Relaxed structures from a DFT study of P on N's site in Al7BN8 (Cm)

They can include metastable forms and reference structures, such as a clean host or a free molecule. Learned potentials proposed many of the starting structures, and made any amorphous part.

A periodic cell (Al42B6N47P, charge +1, net moment 1 μB), relaxed in DD-RSH-CAM:
96
Lattice="9.7657 0 0.0055 4.8829 -9.1373 0.0027 -0.0177 0 -10.5579" pbc="T T T"
Al 5.016 -6.065 -10.546
N 12.904 -6.094 -10.532
N 8.018 -3.059 -10.542
N 3.108 -0.005 -10.526
Al 4.987 -0.005 -10.545
Al 9.751 -0.014 -10.531
N 10.365 -7.595 -9.66
Al 12.218 -7.584 -9.69
N 5.484 -1.552 -9.666
Al 7.337 -1.568 -9.696
N 10.374 -1.551 -9.671
N 5.488 -7.628 -9.609
Al 7.394 -7.646 -9.628
Al 2.487 -4.607 -9.649
N 10.37 -4.614 -9.635
N 5.487 -4.533 -9.626
Al 7.37 -4.54 -9.644
Al 2.505 -1.508 -9.642
Al 9.659 -1.817 -7.992
Al 9.924 -7.622 -7.862
Al 4.749 -7.3 -7.944
Al 9.836 -4.622 -7.857
Al 4.953 -4.511 -7.851
Al 5.044 -1.52 -7.869
N 8.032 -7.73 -7.801
N 12.699 -7.443 -7.815
N 3.035 -4.69 -7.803
N 7.919 -4.455 -7.801
N 7.826 -1.705 -7.828
N 3.16 -1.415 -7.81
P 0.844 -0.022 -7.081
Al 7.388 -6.102 -6.983
N 10.59 -6.093 -6.986
B 12.18 -6.064 -6.98
N 5.541 -6.009 -6.982
B 7.304 -3.069 -6.99
N 10.426 -3.119 -7
Al 2.507 -3.037 -6.991
N 5.711 -3.042 -6.987
B 2.778 -0.008 -7.028
N 5.584 -0.002 -6.99
Al 7.417 -0.009 -6.983
N 7.954 -9.136 -5.395
N 12.742 -6.086 -5.396
N 7.862 -3.045 -5.402
Al 9.833 -9.135 -5.257
Al 4.875 -6.073 -5.264
N 7.999 -6.093 -5.254
N 3.116 -3.039 -5.26
Al 9.758 -3.044 -5.284
N 12.806 -9.131 -5.205
Al 9.873 -6.083 -5.245
Al 4.993 -3.045 -5.245
Al 14.595 -9.095 -4.956
Al 7.394 -7.587 -4.361
Al 7.369 -4.603 -4.365
Al 2.484 -4.526 -4.368
N 10.37 -4.536 -4.358
Al 2.515 -1.542 -4.371
N 5.497 -7.553 -4.296
N 10.363 -7.616 -4.336
Al 12.217 -7.607 -4.336
N 5.49 -4.584 -4.349
N 5.486 -1.513 -4.339
Al 7.342 -1.522 -4.342
N 10.379 -1.537 -4.339
Al 9.834 -7.602 -2.562
Al 9.838 -4.593 -2.587
Al 4.958 -4.548 -2.578
Al 4.952 -1.536 -2.567
N 12.808 -7.74 -2.507
Al 4.961 -7.599 -2.517
N 7.919 -7.49 -2.509
N 7.922 -4.706 -2.519
N 3.042 -4.438 -2.523
N 3.034 -1.649 -2.518
Al 9.848 -1.527 -2.536
N 7.93 -1.399 -2.513
N 10.605 -3.065 -1.751
N 5.542 -9.134 -1.696
N 5.721 -6.072 -1.721
B 7.345 -6.09 -1.716
N 10.432 -6.091 -1.712
Al 12.268 -6.081 -1.697
B 2.463 -3.054 -1.729
Al 7.386 -3.059 -1.704
N 5.55 -3.046 -1.715
Al 2.499 -0.001 -1.695
N 5.714 -0.001 -1.736
B 7.34 -0.001 -1.72
N 7.864 -6.097 -0.118
N 2.985 -3.056 -0.13
N 7.875 -0.005 -0.121
Al 9.759 -6.098 -0.007
Al 4.878 -3.05 -0.01
Al 9.914 -3.091 -0.018

A periodic cell (Al42B6N47P), relaxed in DD-RSH-CAM:
96
Lattice="9.7657 0 0.0055 4.8829 -9.1373 0.0027 -0.0177 0 -10.5579" pbc="T T T"
N 12.892 -6.078 -10.539
N 8.01 -3.061 -10.542
Al -0.008 -0.001 -10.532
N 3.107 -0.001 -10.523
Al 4.985 -0.001 -10.541
N 5.484 -7.583 -9.685
N 10.369 -7.592 -9.661
Al 12.226 -7.573 -9.683
Al 7.344 -1.566 -9.686
N 10.368 -1.555 -9.683
N 5.486 -1.546 -9.664
Al 7.374 -7.639 -9.629
Al 2.482 -4.599 -9.646
N 10.366 -4.615 -9.632
N 5.484 -4.522 -9.634
Al 7.365 -4.54 -9.643
Al 2.492 -1.499 -9.632
Al 4.798 -7.367 -7.978
Al 9.681 -1.77 -7.976
Al 9.92 -7.625 -7.862
Al 9.83 -4.616 -7.853
Al 4.947 -4.522 -7.856
Al 5.039 -1.513 -7.864
N 8.033 -7.726 -7.803
N 12.712 -7.427 -7.824
N 3.031 -4.681 -7.805
N 7.914 -4.458 -7.802
N 7.83 -1.711 -7.827
N 3.152 -1.414 -7.807
Al 7.382 -6.11 -6.988
N 10.589 -6.094 -6.99
B 12.189 -6.072 -6.995
N 5.538 -6.017 -7.003
B 7.306 -3.066 -6.997
N 10.421 -3.12 -7.001
Al 2.499 -3.029 -6.991
N 5.707 -3.043 -6.993
P 0.794 0 -7.03
B 2.733 -0.001 -7.007
N 5.6 0 -6.989
Al 7.447 0 -6.976
N 12.746 -6.091 -5.399
N 7.863 -3.047 -5.402
N 3.092 -0.001 -5.383
Al 4.881 -6.101 -5.28
N 7.997 -6.1 -5.256
N 3.114 -3.039 -5.259
Al 4.993 -3.048 -5.252
Al 9.764 -3.037 -5.278
Al 4.96 -0.001 -5.259
Al 9.876 -6.091 -5.249
N 7.926 -0.001 -5.189
Al 9.755 -0.001 -4.996
Al 7.385 -7.598 -4.363
N 5.489 -4.592 -4.365
Al 7.369 -4.606 -4.373
Al 2.486 -4.533 -4.376
N 10.372 -4.545 -4.362
Al 2.502 -1.541 -4.365
N 5.492 -7.564 -4.281
N 10.375 -7.617 -4.334
Al 12.234 -7.618 -4.334
N 10.375 -1.574 -4.279
N 5.492 -1.521 -4.337
Al 7.351 -1.521 -4.336
Al 9.835 -7.602 -2.565
Al 9.841 -4.59 -2.591
Al 4.958 -4.548 -2.593
Al 4.952 -1.536 -2.569
N 12.807 -7.739 -2.495
Al 4.963 -7.603 -2.519
N 7.92 -7.489 -2.508
N 7.924 -4.7 -2.526
N 3.042 -4.439 -2.528
N 3.037 -1.65 -2.511
Al 9.846 -1.535 -2.517
N 7.924 -1.4 -2.498
N 5.721 -6.061 -1.738
B 7.343 -6.087 -1.719
N 10.428 -6.09 -1.715
Al 12.264 -6.08 -1.7
B 2.46 -3.052 -1.721
Al 7.382 -3.059 -1.703
N 10.604 -3.077 -1.735
N 5.546 -3.047 -1.718
N 0.659 0 -1.695
Al 2.497 -0.001 -1.692
N 5.71 0 -1.733
B 7.34 0 -1.71
N 7.868 -6.089 -0.123
N 2.986 -3.05 -0.126
N 7.874 -0.001 -0.115
Al 9.759 -6.097 -0.006
Al 5.024 -6.047 -0.011
Al 9.907 -3.091 -0.008
Al 4.877 -3.041 -0.009

A periodic cell (Al42B6N47P, charge -1, net moment 1 μB), relaxed in DD-RSH-CAM with forces of up to 0.14 eV/Å left:
96
Lattice="9.7657 0 0.0055 4.8829 -9.1373 0.0027 -0.0177 0 -10.5579" pbc="T T T"
N 7.981 -9.133 -10.511
N 8.002 -3.066 -10.533
Al -0.013 0 -10.532
Al 4.977 -0.008 -10.54
N 5.485 -7.58 -9.685
N 10.368 -7.596 -9.672
Al 12.228 -7.574 -9.719
Al 2.486 -4.595 -9.682
N 5.481 -1.551 -9.654
Al 7.339 -1.573 -9.67
N 10.362 -1.551 -9.673
Al 7.374 -7.633 -9.626
N 10.368 -4.612 -9.642
N 5.486 -4.527 -9.636
Al 7.366 -4.548 -9.641
Al 2.487 -1.493 -9.617
Al 4.794 -7.362 -7.98
Al 9.681 -1.768 -7.966
Al 9.921 -7.625 -7.872
N 12.709 -7.434 -7.866
Al 9.832 -4.616 -7.863
Al 4.945 -4.524 -7.859
Al 5.035 -1.513 -7.856
N 8.032 -7.726 -7.801
N 3.032 -4.668 -7.848
N 7.916 -4.46 -7.801
N 7.829 -1.713 -7.812
N 3.149 -1.411 -7.792
P 5.674 -9.131 -7.022
N 10.484 -9.134 -6.988
Al 12.332 -9.12 -6.965
Al 7.38 -6.109 -6.982
N 10.58 -6.096 -7.013
B 12.193 -6.076 -7.031
N 5.537 -6.016 -6.997
B 7.308 -3.059 -6.987
N 10.423 -3.122 -7.001
Al 2.503 -3.045 -6.985
N 5.705 -3.043 -6.989
B 2.735 -0.005 -6.995
N 12.734 -6.09 -5.527
N 7.868 -3.044 -5.4
N 3.1 -0.004 -5.382
Al 9.857 -9.132 -5.25
Al 4.854 -6.101 -5.263
N 8.004 -6.101 -5.253
Al 9.891 -6.091 -5.253
Al 9.774 -3.043 -5.272
N 12.802 -9.112 -5.172
N 3.11 -3.062 -5.247
Al 4.987 -3.05 -5.246
Al 9.748 0 -4.991
Al 7.389 -7.6 -4.357
N 5.495 -4.586 -4.366
Al 7.372 -4.606 -4.367
N 10.382 -4.549 -4.362
Al 2.504 -1.551 -4.359
N 5.501 -7.573 -4.283
N 10.387 -7.614 -4.335
Al 12.267 -7.546 -4.291
Al 2.517 -4.6 -4.336
N 10.375 -1.574 -4.278
N 5.493 -1.522 -4.335
Al 7.354 -1.51 -4.329
Al 9.854 -7.607 -2.565
Al 4.918 -4.568 -2.599
Al 9.859 -4.587 -2.589
Al 4.944 -1.544 -2.565
Al 4.921 -7.588 -2.528
N 7.932 -7.481 -2.504
N 7.934 -4.709 -2.521
N 3.017 -4.307 -2.466
N 3.034 -1.609 -2.509
Al 9.838 -1.528 -2.513
N 7.923 -1.44 -2.495
N 12.781 -7.871 -2.43
Al 12.302 -6.08 -1.806
N 5.537 -9.126 -1.693
Al 7.374 -9.117 -1.688
N 5.736 -6.063 -1.735
B 7.351 -6.088 -1.726
N 10.446 -6.091 -1.723
N 5.541 -3.061 -1.718
Al 7.376 -3.079 -1.701
N 10.59 -3.056 -1.725
B 2.461 -3.019 -1.711
N 5.695 -0.023 -1.722
B 7.342 -0.032 -1.698
N 7.881 -6.09 -0.118
N 2.984 -3.02 -0.105
N 7.872 -0.029 -0.091
Al 9.774 -6.097 -0.019
N 12.909 -6.077 -0.03
Al 5.019 -6.048 -0.021
Al 9.899 -3.084 -0.006
Al 4.873 -3.043 -0.01

A periodic cell (Al42B6N47P, charge -2), relaxed in DD-RSH-CAM with forces of up to 0.20 eV/Å left:
96
Lattice="9.7657 0 0.0055 4.8829 -9.1373 0.0027 -0.0177 0 -10.5579" pbc="T T T"
Al 4.865 -9.133 -10.534
N 7.971 -9.129 -10.504
N 7.992 -3.071 -10.526
Al 4.966 -0.016 -10.538
Al 12.231 -7.574 -9.754
N 5.485 -7.576 -9.684
N 10.368 -7.6 -9.682
Al 2.489 -4.592 -9.715
N 10.369 -4.607 -9.651
Al 7.333 -1.581 -9.656
N 10.355 -1.547 -9.666
Al 7.374 -7.628 -9.622
Al 7.366 -4.555 -9.638
N 5.488 -4.531 -9.637
N 5.475 -1.555 -9.646
Al 2.48 -1.486 -9.602
Al 4.79 -7.356 -7.98
Al 9.681 -1.765 -7.958
Al 9.92 -7.626 -7.881
N 12.706 -7.442 -7.903
N 3.034 -4.657 -7.885
Al 9.832 -4.615 -7.872
Al 4.943 -4.526 -7.86
N 8.032 -7.727 -7.798
N 7.917 -4.461 -7.8
N 7.829 -1.712 -7.801
Al 5.032 -1.514 -7.848
N 3.147 -1.411 -7.779
B 12.194 -6.08 -7.068
P 5.673 -9.128 -7.018
N 10.487 -9.131 -6.989
Al 12.335 -9.104 -6.957
Al 7.378 -6.109 -6.973
N 10.572 -6.097 -7.036
N 5.535 -6.015 -6.989
Al 2.508 -3.063 -6.976
B 7.31 -3.054 -6.978
N 10.425 -3.125 -7.002
N 5.706 -3.043 -6.986
B 2.737 -0.008 -6.984
N 12.721 -6.091 -5.621
N 7.875 -3.04 -5.399
N 3.109 -0.009 -5.38
N 8.016 -6.101 -5.252
Al 9.91 -6.092 -5.258
Al 9.785 -3.05 -5.266
Al 9.87 -9.126 -5.244
N 12.801 -9.091 -5.16
Al 4.822 -6.1 -5.238
N 3.111 -3.085 -5.235
Al 4.986 -3.054 -5.24
Al 14.629 -9.134 -4.982
Al 7.399 -7.601 -4.352
N 5.511 -4.58 -4.368
Al 7.38 -4.607 -4.362
N 10.392 -4.552 -4.362
Al 2.506 -1.564 -4.353
N 5.519 -7.581 -4.287
N 10.397 -7.611 -4.335
Al 2.551 -4.673 -4.292
N 10.374 -1.574 -4.277
N 5.494 -1.522 -4.333
Al 7.356 -1.499 -4.323
Al 12.301 -7.473 -4.247
Al 9.878 -7.611 -2.563
Al 4.867 -4.601 -2.612
Al 9.881 -4.582 -2.588
Al 4.934 -1.557 -2.562
Al 4.868 -7.556 -2.546
N 7.948 -7.475 -2.5
N 7.948 -4.715 -2.517
N 3.027 -1.572 -2.506
N 7.916 -1.477 -2.492
Al 9.828 -1.517 -2.511
N 12.751 -7.962 -2.389
N 2.988 -4.213 -2.423
Al 12.342 -6.077 -1.907
N 5.525 -9.106 -1.697
Al 7.363 -9.094 -1.688
N 5.759 -6.065 -1.733
B 7.359 -6.088 -1.731
N 10.464 -6.09 -1.729
N 5.53 -3.08 -1.722
Al 7.366 -3.102 -1.701
B 2.454 -2.977 -1.699
N 10.574 -3.032 -1.715
B 7.335 -0.07 -1.684
N 5.68 -0.048 -1.712
N 7.893 -6.091 -0.109
N 12.912 -6.075 -0.069
N 2.981 -2.993 -0.087
N 7.869 -0.053 -0.073
Al 9.787 -6.096 -0.032
Al 5.019 -6.049 -0.033
Al 9.888 -3.076 -0.004
Al 4.868 -3.046 -0.013

A periodic cell (Al42B6N47P, charge +3, atomic moments summing to 0.6 μB), relaxed in r2SCAN:
96
Lattice="9.7657 0 0.0055 4.8829 -9.1373 0.0027 -0.0177 0 -10.5579" pbc="T T T"
Al 9.89 -3.071 -10.551
N 7.976 -9.131 -10.499
Al 9.845 -9.127 -10.526
Al 9.711 -6.081 -10.547
N 12.881 -6.076 -10.541
N 8.018 -3.068 -10.539
Al 12.218 -7.664 -9.903
Al 7.261 -7.654 -9.702
N 5.401 -7.573 -9.729
N 10.34 -7.57 -9.653
Al 7.342 -1.573 -9.711
Al 2.458 -4.607 -9.636
N 10.353 -4.597 -9.606
N 5.455 -4.519 -9.628
Al 7.344 -4.546 -9.65
Al 2.515 -1.499 -9.625
N 5.481 -1.532 -9.646
N 10.388 -1.488 -9.645
N 12.6 -7.808 -8.07
Al 4.543 -7.239 -8.114
Al 9.711 -1.753 -7.98
Al 10.713 -7.54 -7.862
Al 9.783 -4.572 -7.853
Al 4.951 -4.471 -7.853
Al 5.061 -1.504 -7.859
N 7.886 -4.532 -7.801
N 7.875 -1.774 -7.825
N 3.017 -4.654 -7.732
N 3.159 -1.448 -7.741
N 7.358 -8.077 -7.63
P 5.833 -8.82 -7.209
N 10.451 -9.114 -6.964
Al 7.257 -6.113 -6.961
N 5.421 -6.025 -7.034
B 7.319 -3.097 -6.965
N 10.426 -3.058 -6.982
N 5.724 -3.023 -6.979
Al 7.438 -0.162 -6.991
N 10.657 -5.952 -6.914
Al 2.499 -3.004 -6.925
B 2.938 -0.209 -6.86
B 12.126 -5.628 -6.725
N 12.737 -6.01 -5.381
N 7.875 -3.069 -5.408
Al 4.872 -6.056 -5.278
N 7.991 -6.129 -5.291
Al 9.764 -3.049 -5.256
N 3.105 -0.07 -5.347
N 8.008 -0.003 -5.258
Al 9.853 -6.082 -5.209
N 3.134 -3.047 -5.218
Al 5.013 -3.04 -5.231
Al 4.989 0 -5.223
Al 0.053 -0.006 -5.029
N 5.52 -7.561 -4.364
Al 12.247 -7.615 -4.361
N 5.508 -4.589 -4.364
Al 7.38 -4.618 -4.363
Al 7.38 -1.532 -4.352
Al 7.413 -7.607 -4.349
N 10.388 -7.612 -4.339
Al 2.475 -4.487 -4.282
N 10.365 -4.537 -4.33
Al 2.533 -1.579 -4.298
N 10.413 -1.564 -4.328
N 5.524 -1.512 -4.332
Al 4.961 -7.605 -2.562
Al 9.851 -7.602 -2.554
Al 9.831 -4.586 -2.555
Al 4.967 -4.534 -2.592
Al 4.971 -1.536 -2.557
N 12.818 -7.716 -2.548
N 7.932 -7.499 -2.516
N 7.924 -4.72 -2.523
N 3.052 -4.419 -2.489
N 3.055 -1.657 -2.475
Al 9.85 -1.532 -2.544
N 7.936 -1.422 -2.544
N 5.719 -6.068 -1.779
B 7.34 -0.059 -1.755
N 5.554 -9.133 -1.735
B 7.333 -6.089 -1.749
N 10.424 -6.088 -1.692
Al 12.262 -6.067 -1.717
Al 7.39 -3.068 -1.71
N 10.604 -3.053 -1.722
B 2.466 -3.04 -1.695
N 5.555 -3.046 -1.704
Al 2.508 -0.004 -1.696
N 5.705 -0.002 -1.731
N 7.873 -0.07 -0.234
N 7.836 -6.101 -0.098
Al 5.007 -6.018 -0.062
N 2.978 -3.048 -0.079
Al 14.637 -9.133 -0.031
Al 4.873 -3.031 -0.006
